Compound; Case; Theory; Remark; Result
hydroxylated monoclinic ZrO₂(1̄11), with 4.5 bridging OH per nm², carrying the product of O-H* + MoOF₄ → O-MoOF₃* + HF; reaction MoOF3* + H2 → MoHOF2* + HF, cell footprint 1.33 nm², gas pressure set to 10 Pa; transition-state theory on r²SCAN+rVV10; "not checked against measurements; includes a rearrangement of the surface; the saddle may be that of another motion"; "log10 of the net rate per site in s⁻¹, ignoring competing reactions (150 °C) -13.6; log10 of the net rate per site in s⁻¹, ignoring competing reactions (250 °C) -10.2; log10 of the net rate per site in s⁻¹, ignoring competing reactions (350 °C) -8.1; log10 of the net rate per site in s⁻¹, ignoring competing reactions (450 °C) -6.6"
aminated m-HfO₂(001) (3.8 μ-NH₂ and 3.8 μ-OH per nm²); tetrakis(dimethylamido)hafnium adsorbed, cell footprint 1.06 nm², gas pressure set to 10 Pa; transition-state theory on optB88-vdW//r²SCAN+rVV10; "not checked against measurements; crowded by its periodic images; the slab has a lower form"; log10 of the equilibrium fractional coverage by the intact molecule, ignoring reactions (250 °C) -8.0
OH-terminated amorphous SiO₂ (4.1 OH nm⁻²); "reaction O-H* + Ru(EtCp)2 → O-Ru(EtCp)* + EtCpH (Ru(EtCp)2 = bis(ethylcyclopentadienyl)ruthenium) at a full inhibitor layer of (tert-butyl)(dimethylamino)dimethylsilane (bound by SiMe2(tBu)(NMe2) + H* → SiC6H15* + C2H7N; 2.1 per nm²), less one molecule per cell,, 1.45 nm² supercell"; optB88-vdW//r²SCAN+rVV10; "not checked against measurements; a higher saddle may lie on the way; an unconfirmed saddle; one patch of a glass that a learned potential made; the slab has a lower form"; "transition-state energy (relative to the separated reactants) 1.08 eV; activation barrier (from the adsorbed state) 2.33 eV"
clean (100)-oriented TiN surface; "reaction Mo(MeCp)(CO)2(NO) → O* + C8H7MoNO2* (Mo(MeCp)(CO)2(NO) = dicarbonyl(methylcyclopentadienyl)(nitrosyl)molybdenum) at a full inhibitor layer of aniline (bound by aniline → C6H6N* + ½ H2; 4.5 per nm²), cell footprint 1.78 nm², gas pressure set to 10 Pa"; transition-state theory on optB88-vdW//r²SCAN+rVV10; "not checked against measurements; from a constrained structure, not a true saddle; its electronic state is in doubt; with estimated vibrations"; "Arrhenius activation energy of the reaction from the adsorbed state (250 °C) 3.54 eV; log10 of the rate constant of the reaction from the adsorbed state in s⁻¹ (250 °C) -23.6"
wurtzite ZnO(0001) surface hydroxylated with 5.6 OH/nm² at bridging sites; "MoO2Cl2 adsorbed on a full inhibitor layer of (dimethylamino)trimethylsilane (bound by SiMe3(NMe2) + H* → SiC3H9* + C2H7N; 2.8 per nm²), less one molecule per cell,, cell footprint 1.44 nm², gas pressure set to 10 Pa"; transition-state theory on r²SCAN+rVV10; "not checked against measurements; the polar slab has an unscreened field; with estimated vibrations"; log10 of the equilibrium fractional coverage by the intact molecule, ignoring reactions (400 °C) 0.0
Ge(100)-(2×1), with one H on each dimer atom; reaction Ge-H* + MoOCl4 → Ge-(MoOCl4·H)*, 1.28 nm² cell; HSE06-D3(BJ)//r²SCAN+rVV10; not checked against measurements; reaction energy (from the separated reactants to the adsorbed products) -0.46 eV
clean WC(0001) (W-terminated); "MoO2Cl2 adsorbed on a full inhibitor layer of aniline (bound by aniline → C6H6N* + ½ H2; 3.4 per nm²), less one molecule per cell,, 0.88 nm² supercell"; r²SCAN+rVV10; "not checked against measurements; the layer has a lower form"; molecular adsorption energy (negative if bound) -4.68 eV
bare Ru(0001); "reaction CoCp2 → C10H9Co* + H* (by C-H scission; CoCp2 = bis(cyclopentadienyl)cobalt) at a full inhibitor layer of (dimethylamino)trimethylsilane (bound by SiMe3(NMe2) → SiC5H14N* + ½ H2; 1.9 per nm²), 1.57 nm² cell"; r²SCAN+rVV10; "an unconfirmed saddle; the inhibitors move aside, over an unknown barrier"; "Bader charge of the reacting Ru atom at the transition state 0.05 e; Bader charge of the reacting C atom at the transition state -0.23 e; Bader charge of the reacting H atom at the transition state -0.01 e"
clean Cu(111); "reaction Ru(chd)(CO)3 → Ru(CO)3* + chd* (Ru(chd)(CO)3 = tricarbonyl(1,3-cyclohexadiene)ruthenium) at a full inhibitor layer of acetylacetone (enol) (bound by Hacac → C5H7O2* + ½ H2; 2.7 per nm²), 1.48 nm² supercell"; rev-vdW-DF2//r²SCAN+rVV10; "not checked against measurements; from a constrained structure, not a true saddle; the inhibitors move aside, over an unknown barrier"; "transition-state energy (relative to the separated reactants) 0.67 eV; activation barrier (from the adsorbed state) 0.83 eV; shift of the transition-state energy by the inhibitor (inhibited less uninhibited surface, each at its best site) 1.19 eV"
La₂O₃(0001) (hexagonal, hydroxylated, 10.0 OH/nm²); "reaction [C4H9S]* + Ru(EtCp)2 → EtCp* + [C4H9S]Ru(EtCp) (Ru(EtCp)2 = bis(ethylcyclopentadienyl)ruthenium) at a full inhibitor layer of butanethiol (bound by BuSH + OH* → C4H9S* + H2O; 5.8 per nm²), less one molecule per cell,, cell footprint 1.20 nm², gas pressure set to 10 Pa"; transition-state theory on r²SCAN+rVV10; "not checked against measurements; from a constrained structure, not a true saddle; other bonds change too; the final products' energy is unknown; the slab has a lower form; the surface has many forms, and lower ones may exist; with estimated vibrations"; "log10 of the net rate per site in s⁻¹, ignoring competing reactions (150 °C) -68.0; log10 of the net rate per site in s⁻¹, ignoring competing reactions (250 °C) -55.3; log10 of the net rate per site in s⁻¹, ignoring competing reactions (350 °C) -46.7"
OH-terminated amorphous Ta₂O₅ (4.7 OH nm⁻²); "reaction MoCl5 → MoCl4* + Cl* at a full inhibitor layer of trimethoxy(propyl)silane (bound by Si(nPr)(OMe)3 + H* → SiC5H13O2* + CH4O; 1.6 per nm²), cell footprint 1.27 nm², gas pressure set to 10 Pa"; transition-state theory on optB88-vdW//r²SCAN+rVV10; "not checked against measurements; from a constrained structure, not a true saddle; in the adsorbed product the ligand only bridges to the surface; no saddle was found; one patch of a glass that a learned potential made; the product can fall back, so it assumes a further step that takes 1 s; the slab has a lower form; with estimated vibrations"; "log10 of the net rate per site in s⁻¹, ignoring competing reactions (250 °C) -2.0; log10 of the net rate per site in s⁻¹, ignoring competing reactions (400 °C) -4.6; log10 of the net rate per site in s⁻¹, ignoring competing reactions (550 °C) -6.2"
bare W(110); "reaction Y(MeCp)3 → C18H20Y* + H* (by C-H scission; Y(MeCp)3 = tris(methylcyclopentadienyl)yttrium), 1.13 nm² cell"; rev-vdW-DF2//r²SCAN+rVV10; "r2SCAN+rVV10 missed its lab check on barriers; crowded by its periodic images"; transition-state energy (relative to the separated reactants) -3.21 eV
clean c-TaN(100), distorted; "reaction MoO2Cl2 → MoO2Cl* + Cl* at a full inhibitor layer of pyridine (bound by pyridine → C5H4N* + ½ H2; 5.2 per nm²), less one molecule per cell,, cell footprint 1.54 nm², gas pressure set to 10 Pa"; transition-state theory on optB88-vdW//r²SCAN+rVV10; "not checked against measurements; a lower path may exist; from a constrained structure, not a true saddle; its electronic state is in doubt; the ideal slab's distortion is peculiar to this cell; the product can fall back, so it assumes a further step that takes 1 s; the top may be a constrained point on the way into the layer; with estimated vibrations"; "log10 of the net rate per site in s⁻¹, ignoring competing reactions (250 °C) -7.0; log10 of the net rate per site in s⁻¹, ignoring competing reactions (400 °C) -3.1; log10 of the net rate per site in s⁻¹, ignoring competing reactions (550 °C) -2.3"
amorphous WO₃ with 4.1 × 10¹⁴ OH/cm² (model of W native oxide); "reaction C4H10O3P* + H2 → BuPO3H2 + H* at a full inhibitor layer of butylphosphonic acid (bound by BuPO3H2 + OH* → PC4H10O3* + H2O; 1.4 per nm²), cell footprint 1.46 nm², gas pressure set to 10 Pa"; transition-state theory on ωB97M-V//r²SCAN+rVV10; "r2SCAN+rVV10 missed its lab check on layers' densities and losses; one patch of a glass that a learned potential made; other bonds change too"; "Arrhenius activation energy of desorption of the gaseous product (250 °C) 1.10 eV; log10 of the rate constant of desorption of the gaseous product in s⁻¹ (250 °C) 10.1"
clean Rh(111); bis(ethylcyclopentadienyl)ruthenium adsorbed, 0.99 nm² supercell; RPBE//r²SCAN+rVV10; "not checked against measurements; crowded by its periodic images; its electronic state is in doubt; r2SCAN+rVV10's magnetism here may be an artefact; the adsorbed molecule has a nearly broken bond"; molecular adsorption energy (negative if bound) 0.89 eV
amorphous Si₂N₂O slab bearing NH₂ (1.7 nm⁻²), OH (3.4 nm⁻²) and NH (3.4 nm⁻²); reaction N-H* + MoCl5 → N-MoCl4* + HCl, cell footprint 1.18 nm², gas pressure set to 10 Pa; transition-state theory on r²SCAN+rVV10; "not checked against measurements; its edge-sharing tetrahedra may be unusually reactive; one patch of a glass that a learned potential made; the adsorbed by-product has given its proton to another atom; the slab has a lower form; with estimated vibrations"; "Arrhenius activation energy of desorption of the gaseous product (250 °C) 0.80 eV; log10 of the prefactor of desorption of the gaseous product in s⁻¹ (250 °C) 13.0; log10 of the rate constant of desorption of the gaseous product in s⁻¹ (250 °C) 5.4"
bare TiSi₂(001) in the C54 phase; "reaction [C2H5O]* + Hf(NMe2)4 → NMe2* + [C2H5O]Hf(NMe2)3 (Hf(NMe2)4 = tetrakis(dimethylamido)hafnium) at a full inhibitor layer of ethanol (bound by EtOH → C2H5O* + H*; 5.1 per nm²), less one molecule per cell,, 1.57 nm² supercell"; rev-vdW-DF2//r²SCAN+rVV10; "not checked against measurements; other bonds change too; the slab has a lower form"; "reaction energy (from the separated reactants to the adsorbed products) 0.83 eV; reaction energy (from the separated reactants to the separated products) 0.06 eV"
clean Mo(110); "MoCl5 adsorbed on a full inhibitor layer of butyltrihydroxysilane (bound by Si(nBu)(OH)3 → SiC4H11O3* + ½ H2; 5.2 per nm²), less one molecule per cell,, cell footprint 1.54 nm², gas pressure set to 10 Pa"; transition-state theory on rev-vdW-DF2//r²SCAN+rVV10; "not checked against measurements; each molecule is taken to wait as the bound ion; the adsorbed precursor is ionized, so this holds only at about one per cell; the reference layer relaxed to a lower form; with estimated vibrations"; log10 of the equilibrium fractional coverage by the intact molecule, ignoring reactions (400 °C) -2.8
bare Mo(110) versus methylated amorphous SiO₂ (a model of SiOCH), with 2.8 Si-CH₃ and 1.4 OH per nm²; initial uptake of Mo(CO)6 with no inhibitor, precursor pressure of 10 Pa; transition-state theory on optB88-vdW//r²SCAN+rVV10 (no better than guessing on published processes); "r2SCAN+rVV10 missed its lab check on sticking probabilities; first steps on ideal surfaces, not a film's selectivity; one patch of a glass that a learned potential made; the slab may have a lower form; this approach missed its lab check on selectivity; uptake on Mo(110) may be too high"; "log10 of the uptake rate on Mo(110) over that on SiOCH (150 °C) 11.0; log10 of the uptake rate on Mo(110) over that on SiOCH (250 °C) 9.6; log10 of the uptake rate on Mo(110) over that on SiOCH (350 °C) 8.6"
a-Si₃N₄ slab terminated by NH₂ (4.3 nm⁻²) and NH (4.3 nm⁻²); "reaction [C8H18O3P]* + Mo(CO)6 → [C8H18O3P]Mo(CO)5* + CO at a full inhibitor layer of octylphosphonic acid (bound by OctPO3H2 + NH2* → PC8H18O3* + NH3; 4.3 per nm²), cell footprint 1.16 nm², gas pressure set to 10 Pa"; transition-state theory on r²SCAN+rVV10; "not checked against measurements; from a constrained structure, not a true saddle; its edge-sharing tetrahedra may be unusually reactive; one patch of a glass that a learned potential made; the slab has a lower form; with estimated vibrations"; "Arrhenius activation energy of the reaction from the adsorbed state (250 °C) 4.40 eV; log10 of the prefactor of the reaction from the adsorbed state in s⁻¹ (250 °C) 12.2; log10 of the rate constant of the reaction from the adsorbed state in s⁻¹ (250 °C) -30.1; log10 of the reaction probability per collision (250 °C) -42.9"
Cl-terminated Si(100)-(2×1) (one Cl per dimer atom) vs. a-SiO₂ (4.1 OH/nm²); initial uptake of RuO4 with no inhibitor, precursor pressure of 10 Pa; transition-state theory on r²SCAN+rVV10 (no better than guessing on published processes); "this method missed its lab check on sticking probabilities; first steps on ideal surfaces, not a film's selectivity; one patch of a glass that a learned potential made; the limits are for a further step that takes 1 s or no time; the slab has a lower form; this approach missed its lab check on selectivity; uptake on Cl-terminated Si may be too high"; "lower limit of log10 of the uptake rate on Cl-terminated Si over that on SiO2 (150 °C) 11.3; lower limit of log10 of the uptake rate on Cl-terminated Si over that on SiO2 (250 °C) 10.0; lower limit of log10 of the uptake rate on Cl-terminated Si over that on SiO2 (350 °C) 9.1; upper limit of log10 of the uptake rate on Cl-terminated Si over that on SiO2 (150 °C) 23.4; upper limit of log10 of the uptake rate on Cl-terminated Si over that on SiO2 (250 °C) 22.0; upper limit of log10 of the uptake rate on Cl-terminated Si over that on SiO2 (350 °C) 21.1"
AlN(0001), with NH2 on three in four of the top Al atoms and NH3 on the rest, carrying the product of Mo(C6H6)2 → Mo(C6H6)* + C6H6; reaction Mo(C6H6)* + H2 → Mo(H2)* + C6H6 (with the co-reactant's H-H bond parted), cell footprint 1.00 nm², gas pressure set to 10 Pa; transition-state theory on rev-vdW-DF2//r²SCAN+rVV10; "not checked against measurements; a lower path may exist; from a constrained structure, not a true saddle; its electronic state is in doubt; the polar slab has an unscreened field; the precursor's own reaction is doubtful; with estimated vibrations"; "log10 of the net rate per site in s⁻¹, ignoring competing reactions (150 °C) -17.4; log10 of the net rate per site in s⁻¹, ignoring competing reactions (250 °C) -13.3; log10 of the net rate per site in s⁻¹, ignoring competing reactions (350 °C) -10.6; log10 of the net rate per site in s⁻¹, ignoring competing reactions (450 °C) -8.6"
4H-SiC(0001) slab with every top-layer silicon atom terminated by one OH group; tetrakis(tert-butoxo)hafnium adsorbed, cell footprint 1.80 nm², gas pressure set to 10 Pa; transition-state theory on optB88-vdW//r²SCAN+rVV10; "not checked against measurements; on the hexagonally stacked one of this polytype's two terraces"; log10 of the equilibrium fractional coverage by the intact molecule, ignoring reactions (250 °C) -5.7
bare Co(0001); "H2O adsorbed on a full inhibitor layer of acetic acid (bound by AcOH → C2H3O2* + ½ H2; 6.8 per nm²), 1.47 nm² cell"; transition-state theory on optB88-vdW//r²SCAN+rVV10; r2SCAN+rVV10 missed its lab check on layers' densities and losses; "Arrhenius activation energy of molecular desorption (250 °C) 0.48 eV; log10 of the rate constant of molecular desorption in s⁻¹ (150 °C) 10.7; log10 of the rate constant of molecular desorption in s⁻¹ (250 °C) 11.8; log10 of the rate constant of molecular desorption in s⁻¹ (350 °C) 12.6; log10 of the rate constant of molecular desorption in s⁻¹ (450 °C) 13.1"
wz-CoO(0001) with 5.7 bridging OH nm⁻², as a model of the native oxide on cobalt; "HfCl4 adsorbed on a full inhibitor layer of butylphosphonic acid (bound by BuPO3H2 → PC4H10O3* + H*; 2.8 per nm²), 1.40 nm² supercell"; r²SCAN+rVV10; it binds more strongly between the inhibitors; "shortest distance from the molecule's Cl to an inhibitor's H 2.53 Å; shortest distance from the molecule's Hf to an inhibitor's O 2.06 Å; height of the precursor's Hf above the undisturbed layer's top heavy atom -1.5 Å; net Bader charge of the adsorbed molecule -0.11 e"
OH-terminated amorphous Al₂O₃ (7.2 OH nm⁻²); "reaction O-H* + GaCl3 → O-GaCl2* + HCl at a full inhibitor layer of aniline (bound by aniline + OH* → C6H6N* + H2O; 4.5 per nm²), 1.11 nm² supercell"; HSE06-D3(BJ)//r²SCAN+rVV10; "not checked against measurements; one patch of a glass that a learned potential made; the slab has a lower form; the top may be a constrained point on the way into the layer"; "transition-state energy (relative to the separated reactants) 0.87 eV; shift of the transition-state energy by the inhibitor (inhibited less uninhibited surface, each at its best site) 1.86 eV"